Calculated properties

1. Ti5Si3 in P63/mcm, nitrogen at an interstitial site, under 1 bar of N2, if no compound forms: RPBE on rescaled r2SCAN geometries (remark: not checked against measurements; beyond the dilute limit, so only a formal value) log10 of the solubility in N atoms per host atom (100 °C) 36.9, log10 of the solubility in N atoms per host atom (400 °C) 18.1, log10 of the solubility in N atoms per host atom (800 °C) 9.5